1. VSi [Amm2], (010) surface, 9.0 Å film: revPBE WF 3.96 eV
2. monoclinic InSe: MACE-MPA-0 (machine-learned potential) (remark: doubtful: it includes the strain energy of another functional's geometry) formation energy per atom -0.47 eV atom⁻¹; vs measured: InSe (phase not stated): formation enthalpy = -118 kJ/mol, or -0.6115 eV/atom (298.15 K)
3. ZnMgO2 [R-3m], (11-20) surface plane, 7.6 Å film: DFT (LDA) valence band maximum below the vacuum level 5.05 eV
4. face-centered cubic Au, (001) surface plane, 4.1 Å film: DFT (PBE) DOS within ~0.2 eV of EF 0.303 states/eV per atom
5. CuAgLi4Sb2 [R3m]: r2SCAN+D4 formation energy per atom -0.48 eV atom⁻¹
6. BiAgKCsI2Br4 [I-4m2]: PET-OMAD-S (machine-learned potential) atomic volume 37.1 Å³ per atom
7. 1T-HfSe2, two-dimensional (2D) nanosheet, 2 layers: PBE+D3(BJ) electron effective mass m* 0.32 m_0
8. half-Heusler NiTiSi: DFT (r2SCAN) (remark: doubtful: it includes the strain energy of another functional's geometry) formation energy per atom -0.82 eV atom⁻¹
9. Si4Ge3Sn [P3m1]: GFN1-xTB (tight binding) DOS within ~0.4 eV of EF 0.141 states/eV per atom
10. Ga2In2PAs3 [Pmm2]: DFT (PBE) unit-cell edge length a 4.160 Å, length of lattice vector b 4.175 Å, unit-cell parameter c 11.89 Å, theoretical density 5.025 g/cm3, mean NN distance 2.520 Å, average distance from As to its 4 nearest neighbors 2.577 Å
11. Mg4H2O5 [P-3m1], two-dimensional (2D) nanosheet, 2 layers: DFT (LDA) valence band maximum below the vacuum level 3.85 eV
12. Ni2Pd2Co [I4mm]: EAM (force field) lowest q = 0 optical phonon frequency ν_opt (minus sign if imaginary) 90.52 1/cm
13. Co7Ti4Ge6 [Im-3m], Ru on the Co site (6-fold site), 7.14% Ru: DFT (PBE) (remark: doubtful: the average over energy may be far from the value at the Fermi level itself, and can even change the other way) DOS within ~0.4 eV of EF 0.625 states/eV per atom
14. Ga3In3As2Sb4 [Cm]: DFT (PBE) formation energy per atom -0.16 eV atom⁻¹
15. Li3GaAlInO6 [Cm]: MACE-MPA-0 (machine-learned potential) shear modulus (VRH average) 70.11 GPa, E_VRH 174.7 GPa, maximum phonon frequency at Γ (simulation cell) 635.2 1/cm, formation energy referenced to the C2/m phases of Li3GaAl2O6 and Li3GaIn2O6 22.65 meV atom⁻¹, ν_VRH 0.246, longitudinal wave velocity of the polycrystalline aggregate 6.654 km s⁻¹
16. HfSn2GeO8 [P2/m]: DFT (PBE) formation energy per atom -1.96 eV atom⁻¹
17. VSc2N3 [P-3m1]: DFT (PBE) formation energy per atom -1.59 eV atom⁻¹
18. GaAlIn4As6 [Cm], (010) surface plane, 6.3 Å film: PET-OMAD-S (machine-learned potential) specific surface energy 0.58 J/m2
19. Al2GaIn2Sb5 [Imm2], (100) surface plane, 9.1 Å film: DFT (PBE) electron affinity (EA) 3.86 eV
20. Zn2PBr [R3m], two-dimensional (2D) nanosheet, 1 layer: PBE+D3(BJ) directional harmonic mean hole mass ⟨1/mh*⟩⁻¹ 0.178 m_0
21. VTi3O8 [C2/m]: SevenNet-l3i5 (machine-learned potential) compression modulus 217 GPa
22. Ti2ZrHfO8 [I-4m2]: PW91 calculated largest energy gap near the Fermi level 3.368 eV, calculated energy gap between occupied and unoccupied states 3.368 eV
23. HgZn3Te4 [P-43m]: Stillinger-Weber (force field) compression modulus 53 GPa
24. AlCo [R-3m], (11-20) surface plane, 9.4 Å film: DFT (PBEsol) specific surface energy 2.10 J/m2